DFT results

According to r²SCAN + transition-state theory, an O vacancy holding one H in amorphous Al-Sn-Zn oxide (Al:Sn:Zn = 1:2:4) (mean over sites) (remark: a learned potential made the glass; not checked against measurements) has a log10 of the lowest-barrier hop's rate per second (charge +1, H moves among the metals, at 100 °C) of -9.2, a log10 of the lowest-barrier hop's rate per second (charge +1, H moves among the metals, at 250 °C) of -2.8 and a log10 of the lowest-barrier hop's rate per second (charge +1, H moves among the metals, at 400 °C) of 0.7.

At the r²SCAN molecular dynamics level, one impact of a neutral 25 eV Cl atom on bare Cu(111) (incident along the normal, aimed at a point 0.1 Å from the highest Cu atom, on a line that passes 0.10 Å from Cu at the top and 1.36 Å from Cu 2.1 Å below the top, slab at 0 K, at the moment of the greatest force on the projectile) (remark: one trajectory, not a mean) shows a force on the projectile of 88.4 eV/Å, a distance from the projectile to the nearest Cu atom of 1.31 Å, a depth of the projectile (below the host's highest atom, negative above it) of -1.23 Å and a kinetic energy of the projectile of 3.72 eV.

At the r²SCAN+rVV10 level, the reaction O-H* + AlCl3 → O-AlCl2* + HCl (first ligand exchange) on hydroxylated m-HfO₂(001) (7.6 bridging OH nm⁻²) (1.06 nm² surface cell) (remark: this method missed its lab check on barriers) shows an activation barrier (from the adsorbed state) of 0.95 eV, a transition-state energy (relative to the separated reactants) of -1.98 eV and a reverse barrier (from an intermediate) of 0.72 eV.

According to DD-PBE0 on HSE06 geometries, Os on Al's site in alpha-Al2O3 (R-3c) (charge 0, spin 1/2, about C3 symmetry, nucleus: O with 4 Al at 1.84 to 1.99 Å, 4.39 Å from the atom with the most spin, mean of 3 alike) has an isotropic ¹⁷O hyperfine coupling a of -1.37 MHz, an axial ¹⁷O hyperfine coupling b (A∥ = a + 2b) of -0.33 MHz, a quadrupole coupling eQVzz/h of ¹⁷O of 2.22 MHz and a net spin on the atom (in its Voronoi cell) of 0.001 electrons.

According to r²SCAN on HSE06 geometries, substitutional carbon on the oxygen site next to substitutional titanium on the hafnium site in ordered Hf₀.₅Zr₀.₅O₂ (Pc, monoclinic) (spin-1/2 center of approximate C1 symmetry in the -1 charge state, on the O site bonded to 2 Hf and 1 Zr (mean bond length 2.11 Å), polar o-phase, Hf and Zr ordered on alternate (001) planes) (remark: this charge is never the stable one) has a net spin on all the C atoms of 0.67 electrons, a net spin on all the Hf atoms of 0.01 electrons, a net spin on all the O atoms of 0.21 electrons, a net spin on all the Ti atoms of 0.09 electrons and a net spin on all the Zr atoms of 0.02 electrons.

At the PBE0-D3(BJ)/SMD//B3LYP-D4 level, the breaking of the W-O bond in a cluster model of WO₃, WO₂(OH)-OWO₂OH, on reaction with HF in the aqueous phase (plus 3 explicit H2O, etchant conc. 1 M, route beginning with attachment of the incoming group to the metal) (remark: this method missed its lab check; the metal has fewer neighbors than in many solids, so may react far more easily than its film; the metal may hold too few waters; ωB97M-V's barriers on metals are below measured ones; forms with a further bridge, which can be much lower, were left out) shows a log10 of the Eyring rate per bond in s⁻¹ (25 °C, 1 mol/L of etchant) of 5.1.

According to ωB97M-V/SMD//B3LYP-D4, the fourth intermediate in the aqueous cleavage of the Si-O bond of SiF3-OHf(OH)3 (a cluster model of a silicate of Hf) by HF (3 further explicit waters, etchant at 1 mol/L, associative path; at this point: adduct) has a Si-O Wiberg bond order (bond to the leaving group) of 0.45, an intrinsic atomic orbital charge on the central Si of 1.97 e and an intrinsic atomic orbital charge on the leaving O of -0.82 e.

At the rev-vdW-DF2 level, the band of the bend of OH bonded to Hf and Si (mixed with the Si-O stretch of O bonded to Hf and Si; 2 modes per cell) at the reacting site after the step O-HfI3* + NH3 → O-HfI2(NH2)* + HI (earlier: HfI4 binds at O-H and loses I as HI) on SiO₂(101) (α-cristobalite, 4.9 single silanols/nm²) (cell area 1.6 nm²) (remark: not checked against measurements; the product may have lower forms) shows an infrared intensity (per cell, field normal to the surface) of 540 km/mol.

At the r²SCAN+rVV10 level, Cr-doped polar orthorhombic HfO₂ (Pca2₁) with Cr on 12.5% of cation sites and charge-compensating vacancies on 3.12% of O sites (unstressed, a single quasi-random Hf₂₈Cr₄O₆₂ supercell, uniform P reversal in which polar and spacer layers trade places) (remark: this method missed its lab check; another path to the same state is lower; real films switch at far lower fields) shows an intrinsic coercive field from the path's steepest slope (forward) of 16.9 MV/cm and an intrinsic coercive field from the path's steepest slope (backward) of 15.7 MV/cm.

At the rev-vdW-DF2 level, the reaction CH3OH* → CH2OH* + H* on Ru(0001) precovered with 2.9 PF3 per nm² (1.02 nm² cell) (remark: this method missed its lab check on clean surfaces' barriers) shows an activation barrier from the adsorbed reactant of 0.71 eV, a reverse activation barrier from the separately adsorbed products of 0.85 eV and an energy of the transition state less that on the clean surface, both relative to the gas of -0.11 eV.

According to DFT (r2SCAN), an O atom (bonded to 1 In and 3 Ga; 2.83 Å from the defect) at an O vacancy holding two H (charge 0; as two H on metals; the missing O was bonded to 3 Ga and 1 Zn; nearest metals Ga at 1.7 Å, Ga at 2.0 Å, Ga at 2.4 Å, Zn at 2.7 Å and Ga at 3.5 Å) in amorphous InGaZnO_x (In/Ga/Zn molar ratio 1/4/1) (remark: not checked against measurements; a learned potential made the glass; with the core hole its sign may differ) has an initial-state O 1s binding-energy shift (relative to its element's mean in the defect-free film) of -0.24 eV and an initial-state O 1s binding-energy shift (relative to the same atom without the defect) of -0.01 eV.

At the optB88-vdW on rev-vdW-DF2 geometries level, an ordered monolayer of the alcohol C18H38O (R-OH → RO* + ½ H2, R = octadecyl) on unmodified aluminum (111) (areal density 3.63 nm⁻², 1-molecule supercell) (remark: not checked against measurements; a thicker slab binds a little more weakly) shows a reaction energy per molecule (from the uncoated surface and the gas, negative if favourable) of -3.28 eV.

At the DD-PBE0 on HSE06 geometries level, substitutional arsenic on the nitrogen site next to substitutional iron on the gallium site in α-gallium nitride (charge +1, spin 2, about C3v symmetry, nucleus: Ga with 4 N at 1.94 to 1.95 Å, 3.25 Å from the atom with the most spin, mean of 6 alike) (remark: may be spin-contaminated; the isotropic part lacks core polarization) shows an isotropic ⁶⁹Ga hyperfine coupling a of 11.1 MHz and an axial ⁶⁹Ga hyperfine coupling b (A∥ = a + 2b) of 1.52 MHz.

At the LAK on r²SCAN geometries level, a Zn atom (bonded to 4 O; 2.78 Å from the defect) at interstitial H (charge -1; as H on metal; nearest metals Zn at 1.8 Å, Zn at 1.8 Å, Zn at 2.6 Å, Zn at 2.8 Å and Zn at 2.8 Å) in amorphous gallium zinc oxide with an atomic Ga:Zn ratio of 1:5 (remark: such values missed their lab check; a learned potential made the glass; usually not the lowest form at this charge) shows a quadrupole coupling C_Q of ⁶⁷Zn of -15.1 MHz.

At the DFT (PBEsol) level, Cu randomly substituted for W in cubic W (tungsten) (Im-3m, cubic) (12.0 defects per 100 lattice sites) shows a typical distance from Cu to the nearest Cu of 2.90 Å, a typical distance from Cu to the nearest W of 2.67 Å and a typical distance from W to the nearest W of 2.67 Å.

At the DFT (r2SCAN) level, a Zn atom (with a share of the trapped electrons; neighbours O at 1.99, 2.06 and 2.12 Å; nearest metal Zn at 2.38 Å; 4.31 Å from the defect) at interstitial H (charge -1; as a hydroxyl; nearest metals Ga at 2.4 Å, Zn at 2.6 Å, Zn at 2.7 Å, Zn at 3.1 Å and Ga at 3.2 Å) in amorphous gallium zinc oxide with an atomic Ga:Zn ratio of 2:1 (remark: a learned potential made the glass; metals trap two of the electrons) shows a gain of s electrons in the atom's sphere (relative to the same atom without the defect) of 0.09.

At the r²SCAN+rVV10 level, a rearranged form of bare monoclinic ZrO2(001), after adsorbing 16.8 HF per nm² (1.07 nm² cell) (remark: a rebuilt layer, which a real surface needn't reach) shows a mean Bader charge before the modification (surface O bonded to 1 H of the added atoms) of -1.32 e, a mean Bader charge after the modification (surface O bonded to 1 H of the added atoms) of -1.30 e, a mean length of the intact back bonds to Zr before the modification (surface O bonded to 1 H of the added atoms) of 2.166 Å and a mean length of the intact back bonds to Zr after the modification (surface O bonded to 1 H of the added atoms) of 2.180 Å.

At the HSE06 on r²SCAN+rVV10 geometries level, Mg and Si co-doped wurtzite AlN (16.7% and 16.7% of cation sites, respectively) ((0001) film, -2% biaxial strain, one Al₃₂Mg₈Si₈N₄₈ SQS, lowest-barrier unconstrained switching path found, 48 f.u.) (remark: not checked against measurements) shows a switching barrier of 87.3 meV per formula unit.

At the rev-vdW-DF2 level, the reaction Ta(N(CH3)2)5(g) + (CH3)3CNH2(g) → TaN(s) + CH3C(CH2)CH3(g) + 5/2 C2H2(g) + 5 HCN(g) + 23/2 H2(g) (remark: this method missed its lab check, putting depositions too far uphill) shows an electronic reaction energy of 17.70 eV, a reaction free energy with each gas at 1 bar (200 °C) of 2.61 eV, a reaction free energy with each gas at 1 bar (300 °C) of 0.10 eV and a reaction free energy with each gas at 1 bar (400 °C) of -2.44 eV.

At the r²SCAN-D4//ωB97X-D3(BJ) level, the gas-phase dissociative electron attachment e⁻ + Ni(OH)(iPr-amd) → Ni(iPr-amd)⁻ (rearranged) + OH (iPr-amd: N,N'-diisopropylacetamidinato) (remark: not checked against measurements; lacks the spin-orbit correction) shows a thermochemical threshold energy at 0 K of 3.55 eV.

At the PBEsol + Boltzmann transport level, orthorhombic BePd₃ (Cmcm, orthorhombic) (remark: the same calculation in r2SCAN missed its lab check) shows a phonon-limited resistivity at 295 K (along a) of 4.11 μΩ cm, a phonon-limited resistivity at 295 K (along b) of 7.39 μΩ cm, a phonon-limited resistivity at 295 K (along c) of 9.93 μΩ cm and a phonon-limited resistivity at 295 K (averaged over directions) of 6.26 μΩ cm.

At the ωB97M-V/SMD//B3LYP-D4 level, B-O bond cleavage in BF₂-OSi(OH)₃ (a borosilicate glass cluster model) by H₃PO₄ with H₃O⁺ in aqueous solution (microsolvated by 3 additional H2O, c(preassociated etchant) = 1 mol/L, associative path) (remark: this method missed its lab check) shows a gas-phase electronic part of the Gibbs energy barrier at 25 °C of 22.5 kJ/mol, a continuum solvation part of the Gibbs energy barrier at 25 °C of 45.7 kJ/mol, a zero-point part of the Gibbs energy barrier at 25 °C of -11.7 kJ/mol, a thermal enthalpy part of the Gibbs energy barrier at 25 °C of 3.6 kJ/mol and an entropic (-TΔS) part of the Gibbs energy barrier at 25 °C of -8.6 kJ/mol.

At the DFT (r2SCAN) level, the recoil ejection of In from the surface of bare In0.5Ga0.5As(110) (kick along the outward normal to the In atom, which has 3 In-As bonds to the surface and lies 0.71 Å below the highest atom, 1.46 nm² cell at 0 K) shows a mean length of its In-As bonds to the surface (before the kick) of 2.60 Å, a Bader charge of the kicked In (before the kick) of 0.72 e and a mean Bader charge of the As bonded to it (before the kick) of -0.68 e.

At the HSE06 on r²SCAN geometries level, a Ga atom (bonded to 5 O; 2.36 Å from the defect) at interstitial H (charge -1; as a hydroxyl; nearest metals Ga at 2.4 Å, Ga at 2.6 Å, In at 2.6 Å, Ga at 2.7 Å and In at 3.0 Å) in amorphous indium gallium oxide with an atomic In:Ga ratio of 1:2 (remark: such values missed their lab check; a learned potential made the glass; metals trap two of the electrons, and in HSE06 such forms are almost never as stable as charge +1) shows a quadrupole coupling C_Q of ⁷¹Ga of 11.3 MHz.

At the LAK on r²SCAN geometries level, a Zn atom (bonded to 4 O at 1.97 to 2.03 Å) in amorphous InGaZnO_x (In/Ga/Zn molar ratio 2/1/1) (defect-free, melt-quenched sample 8) (remark: such values missed their lab check; a learned potential made the glass) shows a quadrupole coupling C_Q of ⁶⁷Zn of 23.2 MHz.

According to hybrid DFT (HSE06), a C vacancy with 2 N in place of 2 Si beside it near the interface of SiO2 on the polar faces of 4H-SiC (3.8 Å into the 4H-SiC from its (0001) silicon-face interface with SiO₂ (interface 1)) (remark: one site in one model) has a net spin moment (charge state +3) of 1 μB and a largest Hirshfeld spin of one atom, on C (charge state +3) of 0.50 μB.

At the RPBE//rev-vdW-DF2 level, the reaction Hf(NH2)CpCl3* → HfCpCl3* + NH2* on Hf/N-terminated HfN(100) shows an activation barrier from the adsorbed reactant of 1.16 eV.

At the hybrid DFT (HSE06) level, substitutional carbon on the nitrogen site next to substitutional phosphorus on the silicon site in orthorhombic Si₂N₂O (disilicon dinitride oxide) (Cmc2₁, orthorhombic) (lowest formation energy configuration for each q) (remark: not checked against measurements) shows a relaxation volume (charge 0) of -1.0 Å³, a slope of the formation energy with tensile biaxial strain in the (001) plane (charge 0) of 36 meV/% and a slope of the formation energy with tensile strain under uniaxial stress along [100] (charge 0) of 27 meV/%.

According to rev-vdW-DF2, an ordered monolayer of the phosphonic acid C4H11O3P (R-PO(OH)2 → RPO3H* + ½ H2, R = butyl) on bare CoSi2(111), ending in a Si-Co-Si trilayer (areal density 3.28 nm⁻², 2-molecule supercell) (remark: a proton has passed between the heads, so the equation gives their average form; includes a rearrangement of the surface) has a number of gauche bonds in the tails of 0 per cell, a mean number of bonds to the surface of 2 per molecule and a mean bond length from the molecule's O to the surface's Si of 1.82 Å.

At the rev-vdW-DF2 level, the reaction Si3H8* → SiH3SiH2* + SiH3* on Si-terminated PtSi(011) (axes b < a < c) precovered with 6.3 Cl per nm² (surface cell area 1.58 nm²) (remark: this method missed its lab check on clean surfaces' barriers; the clean surface was searched harder than the layer) shows an energy of the transition state less that on the clean surface, both relative to the gas of 1.36 eV.

According to ωB97M-V/C-PCM//B3LYP-D4, OH⁻-mediated Si–O bond scission in the SiO₂ model cluster Si(OSiH₃)(OH)₂-OSiH₃ in water (microsolvated by 6 extra waters, 1 mol/L etchant, associative route) (remark: this method missed its lab check) has a Gibbs energy of the reactant complex relative to the separated reactants (25 °C) of -22.9 kJ/mol, a Gibbs energy of the first transition state relative to the separated reactants (Si-O forms and H transfer, 25 °C) of 40.1 kJ/mol, a Gibbs energy of the intermediate relative to the separated reactants (adduct, 25 °C) of 3.1 kJ/mol, a Gibbs energy of the second transition state relative to the separated reactants (Si-O breaks, 25 °C) of 26.7 kJ/mol and a Gibbs energy of the product complex relative to the separated reactants (25 °C) of -17.4 kJ/mol.

At the DFT (r2SCAN) level, substitutional nitrogen (N_O) near the interface in an amorphous SiO₂-on-InGaZnO₄ stack, both layers amorphous (site with 1 Ga, 1 In and 1 Si neighbors in amorphous InGaZnO₄, 0.8 Å away from interface 1) (remark: one site in one model; includes a wider rearrangement of the stack; not converged with the cell's size; the same calculation in HSE06 missed its lab check) shows an effective correlation energy U (charge +2) of -0.58 eV and an effective correlation energy U (charge +1) of -0.33 eV.